Formula, Case, Theory, Remark, Result
Ti at the Σ11 (113)[1-10] symmetric tilt grain boundary in fcc Cu, "substituting for Cu, 1.18 solute atoms per nm²", LAK + Landauer transport, the same calculation in r2SCAN missed its lab check on pure metals' clean boundaries; may not be converged, increase in resistance-area product over the clean boundary 0.201 fΩ m²; resistance–area product (RA) 0.268 fΩ m²; electron reflection coefficient R (mean) 23.3 %; ballistic Landauer conductance per unit area 0.8685 ×10¹⁵ S/m²
solute nitrogen at the asymmetric Σ75 (3 -4 0)/(2 -11 10) interface between two body-centred cubic molybdenum grains misoriented by 52.2°, "lowest arrangement found, 5.37 solute atoms per nm²", r2SCAN + Landauer transport, this method missed its lab check on pure metals' clean boundaries, increase in resistance-area product over the clean boundary 0.217 fΩ m²; resistance–area product (RA) 1.16 fΩ m²; mean electron reflection probability for incidence from the (3 -4 0) grain 58.1 %; mean electron reflection probability for incidence from the (2 -11 10) grain 57.4 %; ballistic Landauer conductance per unit area 0.4973 ×10¹⁵ S/m²
"S atom occupying a grain-boundary interstice in hcp Ru, asymmetric 70° boundary, (10 -6 -4 1)/(8 -6 -2 -9)", "site ranked 55 of 76 from the most stable by a learned potential, 0.99 solute atoms per nm²", PBEsol + Landauer transport, the same calculation in r2SCAN missed its lab check on pure metals' clean boundaries, increase in resistance-area product over the clean boundary 0.121 fΩ m²; resistance–area product (RA) 0.884 fΩ m²; mean electron reflection probability for incidence from the (10 -6 -4 1) grain 55.4 %; mean electron reflection probability for incidence from the (8 -6 -2 -9) grain 60.8 %; ballistic Landauer conductance per unit area 0.6578 ×10¹⁵ S/m²